Calculated properties

| formula | case | method | remark | result |
|---|---|---|---|---|
| the reaction RhO(MeCp)* → Rh(MeCp)* + O* on Rh(211) | - | optB88-vdW//rev-vdW-DF2 | this method puts whole depositions too far uphill | ΔE_rxn (species adsorbed separately) -0.46 eV |
| otherwise clean silicon (001) surface with 2×1 periodicity and a single carbon atom immediately below the reaction site | reaction SiH3* → SiH2* + H* (decomposition of an adsorbed fragment; the group's H moves to a surface Si atom that is three or more bonds from its site, and its Si atom bonds to a surface Si atom that is two bonds from its site) at the two atoms of one dimer (Si-SiH3 and Si-H), 2.36 nm² surface cell | r2SCAN+rVV10 | not checked against measurements | ΔEr to the product at the lowest-energy site found -1.46 eV |
| a-SiO2 with a surface OH coverage of 4.1 per nm² | reaction O-H* + SiMe(NMe2)3 → O-SiMe(NMe2)2* + HNMe2 (SiMe(NMe2)3 = tris(dimethylamino)(methyl)silane), 1.45 nm² supercell | HSE06-D3(BJ)//r2SCAN+rVV10 | not checked against measurements; one patch of a glass that a learned potential made; the slab has a lower form | E(adsorbed products) − E(separated reactants) -1.61 eV; reaction energy to the fully separated products, referenced to the separated reactants -1.36 eV; energy required to desorb the gaseous product 0.25 eV |
| Mo(c-CCHCHCHCH)(CH2CHCH2)(CO)2* → Mo(CH2CHCH2)(CO)2* + c-CCHCHCHCH* on Mo(111) | - | optB88-vdW//rev-vdW-DF2 | this method puts whole depositions too far uphill | ΔE_rxn (species adsorbed separately) -0.85 eV |
| Langmuir–Hinshelwood step cyclo[CCH(O)CH2CH2CCHCH2CH2](a) + O(a) → cyclo[CCH(O)CH2CH2CCHCH2CH](a) + OH(a) over Ru(0001) | - | RPBE//rev-vdW-DF2 | not checked against measurements | ΔE_rxn (species adsorbed separately) 0.44 eV |
| H-elimination step cyclo[CH2CH2CH2CH2CH]* → cyclo[CH2CH2CH2CHCH]* + H* on a CoSi(100) slab with Co/Si termination | - | RPBE//rev-vdW-DF2 | not checked against measurements | ΔE_rxn (species adsorbed separately) 0.01 eV |
| dissociation of adsorbed CH2NH into CHNH* and H* on Si-terminated NbSi2(10-12) | - | optB88-vdW//rev-vdW-DF2 | not checked against measurements | ΔE_rxn (species adsorbed separately) -0.05 eV |
| dissociation of Ru(CH2C(CH)CH2)* into Ru* and CH2C(CH)CH2* on Al-terminated RuAl(100) | - | rev-vdW-DF2 | this method puts whole depositions too far uphill | ΔE_rxn (species adsorbed separately) 0.09 eV |